* In1 Ni1 Tb1 in P-62m: r2SCAN square root of the per-axis mean-square displacement (MSD) of Tb at 298 K 0.091 angstrom, square root of the per-axis mean-square displacement (MSD) of Ni at 298 K 0.099 angstrom, square root of the per-axis mean-square displacement (MSD) of In at 298 K 0.090 angstrom
* Ag1 Ge1 La1 Te3 in P2_1/m: r2SCAN+rVV10 square root of the per-axis mean-square displacement (MSD) of Ag at 298 K 0.134 angstrom, square root of the per-axis mean-square displacement (MSD) of La at 298 K 0.100 angstrom, square root of the per-axis mean-square displacement (MSD) of Ge at 298 K 0.136 angstrom, square root of the per-axis mean-square displacement (MSD) of Te at 298 K 0.106 angstrom
* Mn1 O7 P2 V1 in C2: r2SCAN+U square root of the per-axis mean-square displacement (MSD) of Mn at 298 K 0.094 angstrom, square root of the per-axis mean-square displacement (MSD) of V at 298 K 0.074 angstrom, square root of the per-axis mean-square displacement (MSD) of P at 298 K 0.070 angstrom, square root of the per-axis mean-square displacement (MSD) of O at 298 K 0.101 angstrom
* Al1 Cr3 Se8 Zn2 in R-3m: r2SCAN square root of the per-axis mean-square displacement (MSD) of Zn at 298 K 0.096 angstrom, square root of the per-axis mean-square displacement (MSD) of Al at 298 K 0.093 angstrom, square root of the per-axis mean-square displacement (MSD) of Cr at 298 K 0.079 angstrom, square root of the per-axis mean-square displacement (MSD) of Se at 298 K 0.081 angstrom
* Cu1 O7 P2 Zn1 in P-1: r2SCAN square root of the per-axis mean-square displacement (MSD) of Cu at 298 K 0.087 angstrom, square root of the per-axis mean-square displacement (MSD) of Zn at 298 K 0.089 angstrom, square root of the per-axis mean-square displacement (MSD) of P at 298 K 0.072 angstrom, square root of the per-axis mean-square displacement (MSD) of O at 298 K 0.093 angstrom
* Ba1 Na3 Sb3 Sr2 in Amm2: r2SCAN+rVV10 square root of the per-axis mean-square displacement (MSD) of Na at 298 K 0.135 angstrom, square root of the per-axis mean-square displacement (MSD) of Ba at 298 K 0.112 angstrom, square root of the per-axis mean-square displacement (MSD) of Sr at 298 K 0.114 angstrom, square root of the per-axis mean-square displacement (MSD) of Sb at 298 K 0.105 angstrom
* N3 Ti4 in Cmmm: r2SCAN square root of the per-axis mean-square displacement (MSD) of Ti at 298 K 0.056 angstrom, square root of the per-axis mean-square displacement (MSD) of N at 298 K 0.060 angstrom
* B2 O6 Ti1 Zn1 in P2_1/c: r2SCAN square root of the per-axis mean-square displacement (MSD) of Zn at 298 K 0.089 angstrom, square root of the per-axis mean-square displacement (MSD) of Ti at 298 K 0.064 angstrom, square root of the per-axis mean-square displacement (MSD) of B at 298 K 0.070 angstrom, square root of the per-axis mean-square displacement (MSD) of O at 298 K 0.076 angstrom